At the PBEsol level, Pb2ZrTiO6 (lead zirconium titanium oxide) (space group I4/m) (+0.8% biaxial strain parallel to (001)) shows a strain normal to the (001) plane of -0.599 %.
According to PBE, tetragonal MnCuAs (+3% biaxial strain parallel to (001)) has a strain normal to the (001) plane of -2.056 %.
At the PBE level, β-cristobalite SiO2 (space group I-42d) (+0.5% biaxial strain parallel to (001)) shows a strain normal to the (001) plane of -0.200 %.
According to PBEsol, Co3Pt2Cu3 (space group P4mm) (-1% biaxial strain in the (001) plane) has a strain normal to the (001) plane of 1.276 %.
At the PBEsol level, Sr2RuSnO6 (space group I4/m) (+1.6% biaxial strain in the (001) plane) shows a strain normal to the (001) plane of -1.079 %.
According to PBE, Co10B4CTe (space group I422) (-3% biaxial strain parallel to (001)) has a strain normal to the (001) plane of 3.024 %.
According to PBEsol, TiWRh2 intermetallic (space group P4/mmm) (+0.8% biaxial strain parallel to (001)) has a strain normal to the (001) plane of -0.756 %.
According to r²SCAN, KIn2CSb (space group P4mm) (+1.5% biaxial strain in the (001) plane) has a strain normal to the (001) plane of -1.925 %.